Simulation summary

| Crystal | Space group | Method | Remark | ΔH_f [eV per atom] |
|---|---|---|---|---|
| CsRbYInO4 | P2/m | r2SCAN+D3(BJ) | - | -2.34 |
| HfZr2S2Se4 | P3m1 | DFT-LDA | doubtful: it includes the strain energy of another functional's geometry | -1.45 |